Sr2Au2GeSi in No. 99 was studied in optB86b-vdW, where its energy of formation equals -0.5 eV/atom. Within PBEsol, NaO in No. 187 is found to have a static permittivity of 7. Within r2SCAN, CdCu6Si in P-6m2 is found to have a density of states within about 0.2 eV of the Fermi level of 0.299 states/eV per atom. LuRu3B in Pm-3m was studied in PBEsol, where its bulk modulus equals 220 GPa. Within PET-MAD-S 1.6 (machine-learned potential), AlNb4 in No. 87 (in the AlW4 lattice) (remark: without LO-TO splitting) is found to have a top optical phonon of 336 cm-1. Within LDA, Sc2AlN3 in No. 164 is found to have a calculated band gap of 0.3 eV. Within PBEsol, Sc2GaN3 in No. 71 ((001)-plane biaxial strain: +1.2%) is found to have an energy relative to the unstrained cell of 4.159 meV/atom and a mean in-plane stress, positive in tension of 5.472 GPa. Within PET-OMAD-S+D3(BJ) (machine-learned potential), CsRbS2 in No. 26 is found to have a bulk modulus of 22 GPa. Mo2Co3Cu in No. 166 was studied in AM05 (remark: doubtful: it includes the strain energy of another functional's geometry), where its energy of formation equals 0.1 eV/atom. Sr4Te3 in No. 166 (under 2 GPa pressure) was studied in HSE06, where its calculated band gap equals 0.0 eV. HfV2Rh9 in No. 164 ((0001)-plane biaxial strain: +0.8%) was studied in vdW-DF, where its density of states within about 0.4 eV of the Fermi level equals 0.771 states/eV per atom. Within PET-OMat-S (machine-learned potential), MgCoSb in No. 216 is found to have a volume of 19 Å³/atom. NiAuIn2 in No. 160 was studied in PBEsol, where its elastic constant C44 equals 9.69 GPa. LaHfPt2Ge2 in No. 164 was studied in rev-vdW-DF2, where its density of states within about 0.2 eV of the Fermi level equals 0.481 states/eV per atom. Within PBEsol, TiO2 in Pna21 (+2% uniaxial strain along [010]) is found to have an energy relative to the unstrained cell of 1.071 meV/atom and a uniaxial stress, positive in tension of 0.733 GPa. CaNiGeH in P4/nmm was studied in r2SCAN, where its energy of formation equals -0.6 eV/atom.